DFT results

[DFT-LDA] Na3Pb2(110) slab (C2/m), 5.1 Å film: work function Φ = 2.6 eV
[rev-vdW-DF2] ordered W0.5Mo0.5Se2 (C2/m), neutral Mo-on-W antisite defect (Mo_W), 24-atom cell, from the pure elements: formation energy E_f = -0.4 eV
[MACE-MPA-0 (machine-learned potential)] La5YO9 (Cm), neutral vacancy on the O sublattice (V_O) (site 5 of 9), 30-atom cell, from the pure elements: formation energy E_f = 6.1 eV
[GGA-PBEsol] SrCd2As2 (P-3m1), Sc at the Sr position (Sc_Sr), under +1.2% of biaxial strain in the (0001) plane (on the ordered crystal's own axes), 1 in 6 (remark: doubtful): substitution energy = 1.4 eV